Calculated properties

Task: estimate the LDA result for ordered RbNa₀.₅Li₀.₅Se in P4̄m2, No. 115.
Answer: formation energy -1.17 eV per atom

Task: estimate the HSE06 result for In₄GeBi₂S in I4̄2m, No. 121.
Answer: formation energy -0.12 eV per atom

Task: estimate the mBEEF result for intermetallic Nb₅Ru in P4/mmm, No. 123.
Answer: formation energy -0.16 eV per atom

Q: What does r2SCAN give for Mg3Sc2Ru in P4/mmm?
A: The formation energy is -0.30 eV per atom.

Q: What does HSE06 give for the cobalt palladium silicide CoPdSi₂ in Pmc2₁, No. 26?
A: The formation energy is -0.50 eV per atom.

Q: What does HSE06 give for intermetallic Ti₄PdHg in P4/mmm, No. 123?
A: The formation energy is -0.33 eV per atom.

Q: What does optB88-vdW give for ordered Ga₀.₅Al₁.₅NAs in P3m1, No. 156?
A: The formation energy is -0.56 eV per atom.

Q: What does PET-OMAD-S (machine-learned potential) give for ordered Al₀.₆Ga₀.₄As in Imm2, No. 44?
A: The formation energy is -0.38 eV per atom.

Q: What does r2SCAN give for Sr₂GeAl₇ in P4̄m2, No. 115?
A: The formation energy is -0.26 eV per atom.

Q: What does r2SCAN give for ordered Rb₀.₅K₀.₅CdCl₂Br in I4/mmm, No. 139?
A: The formation energy is -1.65 eV per atom.

Q: What does LDA give for intermetallic NiIn₂ in I4/mcm, No. 140 (remark: doubtful: it includes the strain energy of another functional's geometry)?
A: The formation energy is -0.17 eV per atom.

Task: estimate the r2SCAN+SOC result for Sr4BiTeSBr in I-4m2.
Answer: formation energy -1.91 eV per atom

Task: estimate the PBEsol result for the silver strontium lead oxide Ag₄SrPbO₄ in C2, No. 5.
Answer: formation energy -0.85 eV per atom

Q: What does vdW-DF-cx give for intermetallic AgAuNi₁₀ in C2/m, No. 12 (remark: doubtful: it includes the strain energy of another functional's geometry)?
A: The formation energy is 0.11 eV per atom.

Q: What does HSE06 give for the vanadium zinc aluminum carbide V₄ZnAlC₂ in P6̄m2, No. 187 (remark: doubtful: it includes the strain energy of another functional's geometry)?
A: The formation energy is -0.55 eV per atom.

Q: What does PET-OMat-S (machine-learned potential) give for intermetallic Mo₂PtRh in Cmmm, No. 65?
A: The formation energy is -0.24 eV per atom.

Task: estimate the BEEF-vdW result for intermetallic LaAgZnAl₂ in Imm2, No. 44.
Answer: formation energy -0.36 eV per atom

Q: What does MS-PBEl give for ordered Mg₀.₅Hg₀.₅S in P3m1, No. 156?
A: The formation energy is -0.78 eV per atom.

Task: estimate the OFR2 result for intermetallic BaAuZn₂ in R3̄m, No. 166 (remark: doubtful: it includes the strain energy of another functional's geometry).
Answer: formation energy -0.39 eV per atom

Task: estimate the rev-vdW-DF2 result for the lanthanum yttrium copper silicide LaYCu₂Si₂ in P3̄m1, No. 164 (remark: doubtful: it includes the strain energy of another functional's geometry).
Answer: formation energy -0.65 eV per atom

Task: estimate the vdW-DF2 result for AlB₃N₃As in Cm, No. 8 (remark: doubtful: it includes the strain energy of another functional's geometry).
Answer: formation energy -0.53 eV per atom

Task: estimate the mBEEF result for ordered FeCo₂Al₀.₅Ga₀.₅C in I4/mmm, No. 139 (remark: doubtful: it includes the strain energy of another functional's geometry).
Answer: formation energy -0.08 eV per atom

Q: What does r2SCAN give for GaAl₅P₃Sb₃ in Pmm2, No. 25?
A: The formation energy is -0.43 eV per atom.

Task: estimate the r2SCAN result for intermetallic Ru₂Ni₃Ag in P4/mmm, No. 123.
Answer: formation energy 0.22 eV per atom

Task: estimate the LDA result for BaZn3Al4 in P4/mmm.
Answer: formation energy -0.19 eV per atom

Task: estimate the AM05 result for the tin molybdenum germanide SnMoGe₂ in Pmc2₁, No. 26.
Answer: formation energy 0.26 eV per atom

Task: estimate the PBEsol+D3(BJ) result for Al2Se2S in Cm (remark: doubtful: it includes the strain energy of another functional's geometry).
Answer: formation energy -0.95 eV per atom

Task: estimate the r2SCAN result for intermetallic PtRuAl₂ in Fm3̄m, No. 225.
Answer: formation energy -0.98 eV per atom

Task: estimate the BEEF-vdW result for the zirconium osmium silicide ZrOsSi in P6̄2m, No. 189.
Answer: formation energy -0.84 eV per atom

Q: What does optPBE-vdW give for intermetallic Ba₄CuZn in P4/mmm, No. 123?
A: The formation energy is -0.13 eV per atom.

Q: What does MACE-MPA-0 (machine-learned potential) give for ordered Sr₀.₅Ba₀.₅Br in R3̄m, No. 166 (remark: doubtful: it relaxed to a cell whose proportions differ from the given one's by over 8%)?
A: The formation energy is -1.60 eV per atom.

Task: estimate the optB86b-vdW result for ordered Zn₀.₅Cd₀.₅S₀.₅Se₀.₅ in Cm, No. 8 (remark: doubtful: it includes the strain energy of another functional's geometry).
Answer: formation energy -0.69 eV per atom